Formula, Space group, Theory, Theoretical energy gap [eV]
GaAl4N2Sb3, R3m, rSCAN, 0.0